With HISS, we obtain for As on the O site (As_O) in low quartz (O2Si) (spin magnetic moments of 1 and 0 μB in charge states +2 and +1, respectively, metastable in charge state +2) (remark: the spin is unsure; one vibration describes it poorly; a lower state was found; such values missed their lab check) a Huang–Rhys factor S for relaxation in charge state +2 from the geometry of charge state +1 of 65, an effective phonon energy at charge +2, +2/+1 configuration coordinate of 20 meV, a Huang–Rhys factor S for relaxation in charge state +1 from the geometry of charge state +2 of 110, an effective phonon energy at charge +1, +2/+1 configuration coordinate of 14 meV and an emission linewidth at 0 K for electron capture by the +2 charge state of 0.56 eV. With HISS, we obtain for P on the O site (P_O) in monoclinic HfO2 (O site type: 3 × Hf at mean 2.08 Å, spin polarization 1 μB at q = +6 and 0 μB at q = +5, metastable minimum used for q = +5) (remark: it has rearranged away from the named sites; one charge is never the lowest (negative U); an unsure charge correction; one vibration describes it poorly; such values missed their lab check) a Huang–Rhys factor S for relaxation in charge state +6 from the geometry of charge state +5 of 53, an effective phonon energy at charge +6, +6/+5 configuration coordinate of 43 meV, a Huang–Rhys factor S for relaxation in charge state +5 from the geometry of charge state +6 of 77, an effective phonon energy at charge +5, +6/+5 configuration coordinate of 29 meV and an emission linewidth at 0 K for electron capture by the +6 charge state of 0.44 eV.